Calculated properties

## RbAuS₂O₈ (#2)
r²SCAN results
modulus of rigidity (G): 11.9 GPa
Young's modulus of elasticity: 30.5 GPa
Poisson ratio: 0.28
calculated density: 4.43 g/cm3
modulus of hydrostatic compression: 20.6 GPa
elastic anisotropy index Aᵁ: 1.7

## TaMoAs4 (Cm)
r²SCAN results
modulus of rigidity (G): 88.6 GPa
Young's modulus of elasticity: 221 GPa
Poisson ratio: 0.25
calculated density: 9.09 g/cm3
modulus of hydrostatic compression: 142 GPa
elastic anisotropy index Aᵁ: 0.46

## Au₂La₅C₂ (#55)
r²SCAN results
modulus of rigidity (G): 18.8 GPa
Young's modulus of elasticity: 50.2 GPa
Poisson ratio: 0.33
calculated density: 7.79 g/cm3
modulus of hydrostatic compression: 49.2 GPa
elastic anisotropy index Aᵁ: 0.52

## RuNb₂Si₂ (#127)
r²SCAN results
modulus of rigidity (G): 129 GPa
Young's modulus of elasticity: 323 GPa
Poisson ratio: 0.25
calculated density: 7.53 g/cm3
modulus of hydrostatic compression: 216 GPa
elastic anisotropy index Aᵁ: 0.10

## TaCr₃Ag₂S₈ (#17)
r²SCAN results
modulus of rigidity (G): 26.3 GPa
Young's modulus of elasticity: 71.2 GPa
Poisson ratio: 0.35
calculated density: 4.97 g/cm3
modulus of hydrostatic compression: 81.3 GPa
elastic anisotropy index Aᵁ: 0.37

## MnZn₂TeO₆ (#15)
r²SCAN+U results
modulus of rigidity (G): 50.8 GPa
Young's modulus of elasticity: 137 GPa
Poisson ratio: 0.34
calculated density: 5.73 g/cm3
modulus of hydrostatic compression: 146 GPa
elastic anisotropy index Aᵁ: 0.76

## Mo3MnAl2C2 (P3m1)
r²SCAN results
modulus of rigidity (G): 116 GPa
Young's modulus of elasticity: 287 GPa
Poisson ratio: 0.23
calculated density: 6.84 g/cm3
modulus of hydrostatic compression: 180 GPa
elastic anisotropy index Aᵁ: 0.14

## C₁₄H₈CuN₈ (#9)
r²SCAN+rVV10 results
modulus of rigidity (G): 3.7 GPa
Young's modulus of elasticity: 10.3 GPa
Poisson ratio: 0.39
calculated density: 1.75 g/cm3
modulus of hydrostatic compression: 14.9 GPa
elastic anisotropy index Aᵁ: 2.2